Relaxed structures from a DFT study of these cases:
- MoOCl4 adsorbed on α-cristobalite SiO2(101) with 4.9 OCH3 per nm²
- the reaction OMe* + MoOCl4 → MoOCl4(OMe)* (bound by one of its O in the place of that OMe) on α-cristobalite SiO2(101) with 4.9 OCH3 per nm²
- the reaction OMe* + MoOCl4 → Cl* + MoOCl3(OMe) on α-cristobalite SiO2(101) with 4.9 OCH3 per nm²
- the reaction MoOCl4 → MoOCl4* (with its Mo=O added across a bond of the surface's Si, which opens) on α-cristobalite SiO2(101) with 4.9 OCH3 per nm²

They can include metastable forms and reference structures, such as a clean host or a free molecule. Learned potentials proposed many of the starting structures, and made any amorphous part.

A slab (C8Cl4H32MoO65Si32), relaxed in r2SCAN+rVV10 with the first 40 atoms held:
142
Lattice="12.8567 0 0 -2.0524 12.6918 0 0 0 30" pbc="T T F"
H 7.08 2.814 6
H 3.353 5.987 6
H -0.375 9.16 6
H 8.755 12.333 6
H 1.73 0.184 6.474
H 10.859 3.357 6.474
H 7.132 6.53 6.474
H 3.405 9.703 6.474
O 5.86 1.102 7.332
O 2.133 4.275 7.332
O 11.262 7.448 7.332
O 7.535 10.621 7.332
Si 6.589 2.542 7.355
Si 2.862 5.715 7.355
Si -0.866 8.888 7.355
Si 8.264 12.061 7.355
Si 2.254 0.294 7.843
O 9.266 0.518 7.774
Si 11.383 3.467 7.843
O 5.539 3.691 7.774
Si 7.656 6.64 7.843
O 1.812 6.864 7.774
Si 3.929 9.813 7.843
O 10.942 10.037 7.774
O 0 2.816 7.898
O 9.129 5.989 7.898
O 5.402 9.162 7.898
O 1.675 12.335 7.898
Si 5.232 0.017 8.345
O 2.383 1.84 8.29
Si 1.505 3.19 8.345
O 11.512 5.013 8.29
Si 10.634 6.363 8.345
O 7.785 8.186 8.29
Si 6.907 9.536 8.345
O 4.058 11.358 8.29
O 7.806 2.577 8.414
O 4.078 5.75 8.414
O 0.351 8.923 8.414
O 9.48 12.096 8.414
Si 9.103 1.718 8.844
Si 5.379 4.894 8.837
Si 1.65 8.065 8.848
Si 10.775 11.238 8.841
O 10.409 2.671 8.866
O 6.679 5.851 8.864
O 2.951 9.022 8.865
O -0.774 12.189 8.867
O 5.268 0.622 9.847
O 1.55 3.806 9.844
O 10.662 6.995 9.832
O 6.939 10.177 9.827
O 8.892 1.12 10.326
O 5.196 4.279 10.313
O 1.465 7.466 10.334
O 10.539 10.644 10.32
Si 4.731 0.365 11.346
O 0.251 2.083 11.302
Si 0.976 3.525 11.328
O 9.336 5.293 11.299
Si 10.099 6.716 11.319
O 5.58 8.524 11.315
Si 6.376 9.928 11.318
O 1.931 11.63 11.386
O 3.696 1.55 11.731
O -0.058 4.685 11.745
O 9.067 7.878 11.744
O 5.372 11.119 11.73
Si 9.523 1.283 11.804
Si 5.82 4.485 11.788
Si 2.066 7.617 11.829
O -0.213 10.115 11.813
Si -1.684 10.781 11.796
O 10.982 0.595 11.867
O 7.268 3.79 11.909
O 3.542 6.97 11.923
O 9.682 2.836 12.211
O 5.971 6.046 12.154
O -1.54 12.326 12.249
Si 12.488 0.989 12.31
Si 8.786 4.177 12.33
Si 5.061 7.373 12.318
O 2.171 9.168 12.267
Si 1.269 10.508 12.334
O 5.928 0.434 12.427
O 2.171 3.54 12.429
O 11.317 6.739 12.38
O 7.597 9.942 12.375
Si 3.535 2.764 12.772
O 4.776 3.777 12.797
Si -0.241 5.89 12.818
O 1.08 6.825 12.831
Si 8.882 9.076 12.819
O 10.213 10.003 12.836
Si 5.19 12.284 12.842
O 8.55 0.547 12.858
O 12.528 1.641 13.792
O 8.88 4.777 13.825
O 5.196 7.931 13.83
O 1.197 11.103 13.839
O 3.476 2.15 14.3
O -0.513 5.36 14.318
O 8.593 8.553 14.318
O 4.966 11.704 14.332
H -0.593 10.192 14.425
H 10.834 0.873 14.729
H 9.779 6.891 14.724
H 6.123 10.024 14.737
H 0.66 3.72 14.834
H 6.418 6.589 14.846
C 0.354 10.546 14.842
C 11.903 1.024 14.913
H 9.128 2.992 14.887
H 6.962 11.582 14.938
C 9.295 4.066 14.992
H 1.441 5.306 15.046
C 5.449 7.082 14.951
H 12.37 0.061 15.139
C 0.5 4.759 15.129
H 4.667 6.325 15.058
C 9.564 7.883 15.122
C 6.01 11.059 15.065
H 10.355 4.256 15.167
H 10.492 8.459 15.174
Cl 6.218 2.617 15.283
H 0.85 9.706 15.337
H 0.14 11.327 15.572
H 12.029 1.684 15.77
H 8.706 4.428 15.835
H 5.46 7.709 15.843
H 3.121 10.923 15.847
O 4.567 0.155 15.872
Mo 4.138 1.909 16.011
H 9.149 7.788 16.125
H 5.739 11.08 16.121
H 0.163 4.793 16.165
Cl 3.574 4.089 16.602
C 2.846 11.687 16.574
Cl 2.038 1.257 16.814
H 1.977 11.384 17.168
H 3.677 11.92 17.246
Cl 5.042 1.746 18.177
